Calculated properties

r2SCAN on r2SCAN+rVV10 geometries predicts that a C atom (in C8H10O2Ru; bonded to O and Ru, and to 2 W of the surface) of the adsorbed product of the step Ru(dmbd)(CO)3 → Ru(dmbd)(CO)2* + CO* (dmbd = 2,3-dimethylbutadiene) on bare W(110) (coverage 0.88 per nm²) (remark: the product may have lower forms) has a Bader charge of C (ground state) of 0.21 e, a Bader charge of C (with the core hole, counting its charge) of -0.42 e and an adsorbate's gain of Bader electrons with the core hole (which overstates the charge transfer) of 1.01.
r2SCAN on r2SCAN+rVV10 geometries gives a C atom (bonded to 3 H and Si; one of 6 alike) of gaseous hexamethyldisilazane (SiMe3(NHSiMe3)) (free molecule) a Bader charge of C (ground state) of -0.71 e, a Bader charge of C (with the core hole, counting its charge) of -1.36 e and a range of the initial-state C 1s shifts over the like atoms (highest less lowest) of 0.14 eV.
r2SCAN on r2SCAN+rVV10 geometries predicts that a C atom (in C6H5S; bonded to H and 2 C, and to Ru of the surface; C-C 1.43 to 1.44 Å, C-surface Ru 2.55 Å; one of 2 alike) of reacted PhSH (split into C6H5S (on Ru) and H (on Ru)) on bare Ru(0001) (coverage 0.99 per nm²) (remark: other products may be lower) has a Bader charge of C (ground state) of -0.15 e, a Bader charge of C (with the core hole, counting its charge) of -1.22 e, an adsorbate's gain of Bader electrons with the core hole (which overstates the charge transfer) of 0.86 and a range of the initial-state C 1s shifts over the like atoms (highest less lowest) of 0.19 eV.
r2SCAN on r2SCAN+rVV10 geometries predicts that a C atom (in a molecule with no bond to the surface; bonded to 2 H, N and C; one of 4 alike) of intact adsorbed SiH2(NEt2)2 on amorphous SiO2 with a surface OH density of 4.1 nm⁻² (0.69 nm⁻² coverage) (remark: one small patch, and a learned potential made the glass; the surface is metastable, as it has a lower form) has a Bader charge of C (ground state) of 0.42 e, a Bader charge of C (with the core hole, counting its charge) of -0.74 e, an adsorbate's gain of Bader electrons with the core hole (which overstates the charge transfer) of 0.06 and a range of the initial-state C 1s shifts over the like atoms (highest less lowest) of 0.45 eV.
r2SCAN on r2SCAN+rVV10 geometries gives a C atom (in C3H9Si; bonded to 3 H and Si; one of 2 alike) of reacted SiHMe3 (split into C3H9Si (on Si and Ti) and H (on Si and Ti)) on clean C54 TiSi2(001) surface (0.64 nm⁻² coverage) (remark: the thin slab distorts; the surface is metastable, as it has a lower form; other products may be lower) a Bader charge of C (ground state) of -0.76 e, a Bader charge of C (with the core hole, counting its charge) of -1.42 e, an adsorbate's gain of Bader electrons with the core hole (which overstates the charge transfer) of 0.62 and a range of the initial-state C 1s shifts over the like atoms (highest less lowest) of 0.07 eV.
r2SCAN on r2SCAN+rVV10 geometries gives a C atom (bonded to H, C and N; the higher in binding energy of 2 such) of gaseous imidazole (free molecule) a Bader charge of C (ground state) of 0.30 e and a Bader charge of C (with the core hole, counting its charge) of -0.78 e.
r2SCAN on r2SCAN+rVV10 geometries gives a C atom (bonded to 3 H and N; one of 2 alike) of intact adsorbed SiMe3(NMe2) on bare Rh(111) (coverage 1.01 per nm²) a Bader charge of C (ground state) of 0.31 e, a Bader charge of C (with the core hole, counting its charge) of -0.80 e and an adsorbate's gain of Bader electrons with the core hole (which overstates the charge transfer) of 0.44.
r2SCAN on r2SCAN+rVV10 geometries predicts that a C atom (in CO; bonded to O, and to 3 Cu of the surface) of reacted tricarbonyl(1,3-cyclohexadiene)ruthenium (split into C8H8O2Ru (on Cu) and CO (on Cu)) on clean Cu(111) (1.14 nm⁻² coverage) (remark: other products may be lower) has a Bader charge of C (ground state) of 0.70 e, a Bader charge of C (with the core hole, counting its charge) of 0.00 e and an adsorbate's gain of Bader electrons with the core hole (which overstates the charge transfer) of 1.19.
r2SCAN on r2SCAN+rVV10 geometries gives a C atom (in a molecule with no bond to the surface; bonded to H and 3 F) of intact adsorbed CHF3 on pristine surface of amorphous InGaZnO4 (0.86 nm⁻² coverage) (remark: one small patch, and a learned potential made the glass) a Bader charge of C (ground state) of 1.72 e.
DFT-r2SCAN predicts that P-site C at the (111) ISF in GaP (gallium(III) phosphide) (F-43m) (defect charge of -1) has a Bader charge of C (on the site nearest the fault plane) of -1.46 e, a distance from C to its nearest atom (on the site nearest the fault plane) of 2.031 Å, a Bader charge of C (far from the fault) of -1.46 e and a distance from C to its nearest atom (far from the fault) of 2.03 Å.
r2SCAN on r2SCAN+rVV10 geometries predicts that a C atom (bonded to 2 H, C and Ga; one of 3 alike) of intact adsorbed GaEt3 on silicon (100) surface (2×1) whose dimers each carry one hydrogen atom and one OH group, with all the groups on the same side of the row (0.85 nm⁻² coverage) has a Bader charge of C (ground state) of -0.36 e, a Bader charge of C (with the core hole, counting its charge) of -1.19 e, an adsorbate's gain of Bader electrons with the core hole (which overstates the charge transfer) of 0.08 and a range of the initial-state C 1s shifts over the like atoms (highest less lowest) of 0.29 eV.
DFT-r2SCAN gives C on O's site next to a vacancy of O in monoclinic ZrO2 (P21/c) (charge -2, on the O site with 4 Zr at 2.15 to 2.27 Å, atom: C with 4 Zr at 2.11 to 2.18 Å and 2 O at 2.64 to 2.73 Å, part of the defect) a Bader charge of C (ground state) of -1.84 e.
r2SCAN on r2SCAN+rVV10 geometries predicts that a C atom (bonded to 2 H, N and C; one of 4 alike) of gaseous tetrakis(ethylmethylamido)titanium (Ti(NEtMe)4) (free molecule) has a Bader charge of C (ground state) of 0.50 e and a Bader charge of C (with the core hole, counting its charge) of -0.68 e.
r2SCAN on r2SCAN+rVV10 geometries gives a C atom (bonded to 3 H and C; C-C 1.52 Å; one of 2 alike) of gaseous N,N'-diisopropyl-N'',N''-dimethylguanidine (Hguan) (free molecule) a Bader charge of C (ground state) of 0.01 e, a Bader charge of C (with the core hole, counting its charge) of -1.08 e and a range of the initial-state C 1s shifts over the like atoms (highest less lowest) of 0.19 eV.
r2SCAN on r2SCAN+rVV10 geometries predicts that a C atom (in C12H27HfO3; bonded to 3 H and C; one of 9 alike) of the adsorbed product of the step O-H* + Hf(OtBu)4 → O-Hf(OtBu)3* + tBuOH on hydroxylated monoclinic HfO2(-111), with 2.3 terminal OH and 2.3 bridging OH per nm² (coverage 0.76 per nm²) (remark: the product may have lower forms) has a Bader charge of C (ground state) of 0.04 e, a Bader charge of C (with the core hole, counting its charge) of -1.08 e, an adsorbate's gain of Bader electrons with the core hole (which overstates the charge transfer) of 0.12 and a range of the initial-state C 1s shifts over the like atoms (highest less lowest) of 0.34 eV.
r2SCAN on r2SCAN+rVV10 geometries gives a C atom (in C5H9N2, which has no bond to the surface; bonded to H and 2 N) of reacted 1,3-dimethylimidazol-2-ylidene (turned into C5H9N2 (with H from the slab, with no bond to the surface)) on TiN(111) covered by 2/3 ML O + 1/3 ML OH, both on the N sites that continue the bulk lattice (1.08 nm⁻² coverage) (remark: an idealized termination; other products may be lower; a charge-transfer final state, so the main line may lie higher) a Bader charge of C (with the core hole, counting its charge) of -0.28 e and an adsorbate's gain of Bader electrons with the core hole (which overstates the charge transfer) of 1.06.
r2SCAN on r2SCAN+rVV10 geometries predicts that a C atom (in C8H10O2Ru; bonded to 2 H, C and Ru; one of 2 alike) of reacted tricarbonyl(2,3-dimethylbutadiene)ruthenium (split into C8H10O2Ru (on Al and Ru) and CO (on Ru)) on clean RuAl(110) surface (1.00 nm⁻² coverage) (remark: other products may be lower) has a Bader charge of C (ground state) of -0.10 e and a range of the initial-state C 1s shifts over the like atoms (highest less lowest) of 0.24 eV.
r2SCAN on r2SCAN+rVV10 geometries gives a C atom (bonded to 3 H and Al; one of 2 alike) of intact adsorbed AlMe2Cl on Mo(110), with half a layer of O in threefold hollows (2×1) (coverage 0.89 per nm²) (remark: at best metastable, as a reacted form is lower) a Bader charge of C (ground state) of -0.75 e, a Bader charge of C (with the core hole, counting its charge) of -1.39 e and an adsorbate's gain of Bader electrons with the core hole (which overstates the charge transfer) of 0.24.
r2SCAN on r2SCAN+rVV10 geometries gives a C atom (bonded to H and 2 C) of intact adsorbed acetylacetone (enol) on amorphous Al2O3 with a surface OH density of 7.2 nm⁻² (0.90 nm⁻² coverage) (remark: one small patch, and a learned potential made the glass; the surface is metastable, as it has a lower form) a Bader charge of C (ground state) of 0.12 e, a Bader charge of C (with the core hole, counting its charge) of -1.26 e and an adsorbate's gain of Bader electrons with the core hole (which overstates the charge transfer) of 0.10.
DFT-r2SCAN predicts that C on O's site next to Ge on Ga's site in β-Ga2O3 (C2/m) (charge +1, on the O site with 3 Ga at 1.84 to 1.94 Å and the Ga site with 4 O at 1.84 to 1.87 Å, atom: C with 1 O at 1.58 Å, 1 Ge at 1.91 Å and 2 Ga at 1.96 to 2.00 Å, part of the defect) has a Bader charge of C (ground state) of -0.74 e.
r2SCAN on r2SCAN+rVV10 geometries gives a C atom (bonded to O, and to Al of the surface) of intact adsorbed CO on clean Al(111) (0.91 nm⁻² coverage) a Bader charge of C (ground state) of 0.64 e, a Bader charge of C (with the core hole, counting its charge) of -0.02 e and an adsorbate's gain of Bader electrons with the core hole (which overstates the charge transfer) of 1.12.
DFT-r2SCAN predicts that a single C atom inserted into amorphous Ta4N5 (in one cell, at the highest saddle of the easiest endless path, with nearby atoms N 1.44, Ta 2.03, Ta 2.16, Ta 2.26, Ta 2.44 Å away) (remark: a learned potential made the glass) has a Bader charge of C of -0.86 e, a rough partial volume of C of 5.1 Å³ and a largest displacement of a host atom (one of N) of 0.70 Å.
r2SCAN on r2SCAN+rVV10 geometries predicts that a C atom (bonded to H and 2 C; one of 3 alike) of intact adsorbed pyridine on bare GaAs(110) (coverage 0.74 per nm²) has a Bader charge of C (ground state) of 0.03 e and a range of the initial-state C 1s shifts over the like atoms (highest less lowest) of 0.28 eV.
r2SCAN on r2SCAN+rVV10 geometries predicts that a C atom (bonded to O and Mo; one of 6 alike) of gaseous hexacarbonylmolybdenum (Mo(CO)6) (free molecule) has a Bader charge of C (ground state) of 0.91 e and a Bader charge of C (with the core hole, counting its charge) of 0.41 e.